Task: estimate the RPA on RPBE's orbitals, for r2SCAN's lowest face result for tetragonal SnCd2Pm (P4/mmm).
Answer: γ_RPA 0.96 J/m²

Task: estimate the r2SCAN+U result for triclinic FeW7P16O56 (P-1).
Answer: elastic shear modulus 46 GPa and Young's modulus 109 GPa

Task: estimate the PBEsol result for orthorhombic Y16Si31P (Fmm2).
Answer: elastic shear modulus 37 GPa and Young's modulus 97 GPa

Q: What does HSE06 give for orthorhombic Cu2LiPS4 (Pmn21)?
A: The calculated lowest direct bandgap is 2.85 eV.

Q: What does r2SCAN+rVV10 give for the (2 0 3) surface of tetragonal CuRbTe2 (P4/nmm)?
A: The surface energy is 0.4 J/m².

Q: What does r2SCAN+rVV10 give for the (10-14) surface of Pb6InTe8 (R-3)?
A: The surface energy is 0.2 J/m².

Q: What does G₀W₀@r2SCAN give for tetragonal B2CS (I-42d)?
A: The calculated min. direct gap (G0W0, incl. SOC) is 2.50 eV and the smallest vertical gap minus band gap by single-shot GW including spin-orbit effects is 0.00 eV.

Task: estimate the r2SCAN+rVV10 result for orthorhombic CuPr3Si3 (Imm2).
Answer: density 5.91 g/cc, decomposition energy (negative if stable) 11 meV per atom and N(E_F) 0.47 per eV per atom

Q: What does HSE06 give for monoclinic MoTmO4 (C2/c)?
A: The bulk modulus calculated with the HSE06 hybrid functional is 171 GPa, the G_HSE06 is 80 GPa and the elastic modulus E at the HSE06 level is 208 GPa.

Q: What does r2SCAN give for hexagonal Hf2S (P63/mmc)?
A: The elongation of the equilibrium crystal shape is 1, the flatness of the Wulff polyhedron is 1.17, the percentage of total facet area from the dominant form in the equilibrium morphology is 35 %, the average surface energy of the equilibrium crystal shape is 1.77 J/m², the formation energy E_f of 5 nm NPs is -0.895 eV per atom and the degree of sphericity of the equilibrium crystal habit is 0.93.

Q: What does r2SCAN, against HSE06's band edges give for Cr(Zr) in orthorhombic Zr3O3N2 (Cmcm)?
A: The donor energy level below the bottom of the conduction band is 2.69 eV, the acceptor level above the VBM is 1.83 eV and the energy separation between the deepest defect level and the nearest band edge is 1.83 eV.

Task: estimate the r2SCAN result for the (2-1-14) surface of trigonal V6C5.
Answer: work function Φ 4.1 eV

Q: What does r2SCAN give for Ru5Rh4 (I4/mmm)?
A: The density is 12.43 g/cc, the decomposition energy (negative if stable) is 42 meV per atom, the cohesive energy E_c is 5.88 eV per atom and the N(E_F) is 0.87 per eV per atom.

Task: estimate the HSE06 result for triclinic ScLu7Gd8O24 (P-1).
Answer: calculated band-gap energy 6.2 eV

Q: What does r2SCAN give for orthorhombic CaSrGe (Pnma)?
A: The elastic shear modulus is 24 GPa and the Young's modulus is 60 GPa.

Q: What does r2SCAN give for rhombohedral BaNb2O11P2 (R-3m)?
A: The formation energy is -2.8 eV per atom.

Q: What does HSE06 give for AlVO3 (R-3)?
A: The calculated band-gap energy is 3.0 eV.

Task: estimate the r2SCAN result for an isolated Ta impurity in C40 TiSi2 (P6222).
Answer: solution energy of Ta relative to its pure element -1.62 eV, Ta solution enthalpy at saturation -0.18 eV and lattice volume change per dissolved tantalum atom 1.2 Å^3

Q: What does HSE06 give for Ba16NiGe16Si15 (R3)?
A: The calculated band-gap energy is 0.0 eV.

Task: estimate the the study of a defect (r2SCAN, against HSE06's band edges) result for Bi on Ti's site in Sc2TiO5 (Cmc21).
Answer: defect formation energy at mid-gap under the most favorable growth conditions 1.91 eV

Q: What does r2SCAN0 give for Y16Al15MoO48 (P-1)?
A: The calculated band-gap energy is 4.8 eV.

Task: estimate the the study of a defect (r2SCAN+rVV10, along one configuration coordinate) result for As on S's site in Ag2CdSiSe3S (Cm).
Answer: full width at half maximum of the defect emission at room temperature 0.25 eV and Huang-Rhys factor of the defect 7.3

Task: estimate the r2SCAN+rVV10, without spin-orbit coupling, at 300 K result for MgZnSe2 (P-4m2).
Answer: m*_DOS,e 0.17 m₀ and hole DOS mass 2.62 m₀

Task: estimate the RPBE result for the (01-12) surface of rhombohedral Rh3Sm2Ge (R-3m).
Answer: RPBE molecular adsorption energy of N2 -0.87 eV